Computed values

| formula | space group | case | functional | V/N [Å³ per atom] |
|---|---|---|---|---|
| Lu2Ge2O5 | P-3m1 | at 4 GPa | GGA-PBE | 13.7 |
| Mo₂SSe₃ | P3̄m1, #164 | - | PET-OMat-S+D3(BJ) (machine-learned potential) | 19.2 |
| Ca₃Ag₃SbPAs | P6̄, #174 | (0001)-plane biaxial strain: -0.5% | GGA-PBEsol | 21.1 |
| NbWS₄ | Cm, #8 | - | rev-vdW-DF2 | 18.4 |
| SnSi₇ | Cm, #8 | - | GFN1-xTB (tight binding) | 23.0 |
| NaLiNb₂O₆ | R3, #146 | pressure: 6 GPa | GGA-PBEsol | 10.8 |
| LaSc₂LuO₆ | R3, #146 | - | r2SCAN+D3(BJ)-ATM | 12.9 |
| NaAg3Cl4 | P-43m | - | r2SCAN+D3(BJ) | 26.9 |